Simulation summary

SnTiS₂Se₂ in #156, at 6 GPa by TPSSh -> calculated smallest direct gap 0.507 eV
Cd₂Zn₃Te₅ in #119 by HSE03 -> calculated smallest direct gap 1.673 eV [experiment: Cd0.4Zn0.6Te (alloy, zincblende, F-43m): optical gap 1.7 eV (film, direct, thermally evaporated, annealed at 400 C in Ar, UV-VIS-NIR spectroscopy)]
HfTiPtS₆ in #156 by evGW0@PBEsol -> calculated smallest direct gap 1.752 eV
CsAgPo in P4/nmm, +3% biaxial strain in the (001) plane by HSE06 -> calculated smallest direct gap 1.098 eV
CsAgC₂ in #123 by HSE06 -> calculated smallest direct gap 3.476 eV
alpha-CaH₂ by PBEsol+D3 -> calculated smallest direct gap 3.589 eV
TiPtSi in #216, +1% biaxial strain in the (110) plane by HSE06 -> calculated smallest direct gap 2.537 eV
RbBrF₆ in #166 by r2SCAN0 -> calculated smallest direct gap 6.126 eV
CsCuSe in Cmcm, -1.2% uniaxial strain along [100] by PBE0+SOC -> calculated smallest direct gap 3.396 eV, energy relative to the unstrained cell 0.276 meV/atom, uniaxial stress, positive in tension -0.195 GPa
K2NaLuF6 in I4/m by HSE06 -> calculated smallest direct gap 8.596 eV
MgP₄O₈ in #2 by LDA -> calculated smallest direct gap 0.879 eV
RbBeCl₃ in #36, +2.4% uniaxial strain along [001] by PBEsol+D3(BJ) -> calculated smallest direct gap 5.306 eV
InGa₃Al₂P₆ in #25 by HSE06 -> calculated smallest direct gap 2.111 eV
GaB2P3 in Imm2 by rVV10 -> calculated smallest direct gap 0.875 eV
CsSn₂F₅ in #139, on the lattice of CsPb2F5 by rev-vdW-DF2 -> calculated smallest direct gap 2.923 eV
In3Al2As5 in R3m, +3% uniaxial strain along [0001] by HSE06 -> calculated smallest direct gap 0.747 eV, energy relative to the unstrained cell 8.104 meV/atom, uniaxial stress, positive in tension 3.306 GPa